Simulation summary

- orthorhombic Cr₃B₄ [Immm], under 12 GPa pressure: r2SCAN longest center-to-vertex distance in the B coordination polyhedron 1.732 Å, change in cell volume -3.426 %
- orthorhombic GaB₂As₂Sb [Imm2], (100) in-plane biaxial strain of +1%: r2SCAN longest center-to-vertex distance in the B coordination polyhedron 2.319 Å, ε⊥ (normal to the (100) plane) -0.807 %
- orthorhombic Pd₂B [Pnnm]: r2SCAN longest center-to-vertex distance in the B coordination polyhedron 2.137 Å
- orthorhombic La₂Fe₂CoPtB₄ [C222], +1.5% uniaxial deformation along [001]: r2SCAN longest center-to-vertex distance in the B coordination polyhedron 2.122 Å, average transverse strain -0.349 %
- orthorhombic Mn₃AlB₄ [Pmmm], (001) in-plane biaxial strain of +2%: PBEsol longest center-to-vertex distance in the B coordination polyhedron 1.740 Å, ε⊥ (normal to the (001) plane) -1.238 %
- orthorhombic TaNi₂B₄ [Immm], under 4.5 GPa pressure: r2SCAN longest center-to-vertex distance in the B coordination polyhedron 1.832 Å, change in cell volume -1.535 %
- monoclinic K₄NaLiB₂P₄ [Cm], under 1 GPa pressure: r2SCAN longest center-to-vertex distance in the B coordination polyhedron 1.765 Å, change in cell volume -3.896 %
- orthorhombic TiVB₂ [Pmc2₁], under 15 GPa pressure: r2SCAN longest center-to-vertex distance in the B coordination polyhedron 1.763 Å, change in cell volume -5.360 %
- MnB4 [Immm]: PBEsol longest center-to-vertex distance in the B coordination polyhedron 2.174 Å